Simulation summary

We ran r2SCAN on TiCoNi2Si8 (Cmmm) and found that its calculated electronic band gap is 0.00 eV.
We ran PBE on TiVGe2 (Pmmm) (at 3 GPa) and found that its calculated electronic band gap is 0.00 eV.
We ran PBE0@PBE on ordered Hf0.25Zr0.75Se2 (Amm2) and found that its calculated electronic band gap is 1.71 eV.
We ran B3LYP on HfTiSi2C4 (P3m1) (+3% biaxial strain in the (0001) plane) and found that its calculated electronic band gap is 2.45 eV.